Calculated properties

Within r2SCAN meta-GGA, a neutral vacant N site (site 4 of 4) in Sc5InN6 (No. 65) (24-atom cell, from the pure elements) (remark: doubtful: it includes the strain energy of another functional's geometry) is found to have an E_f of 2.60 eV.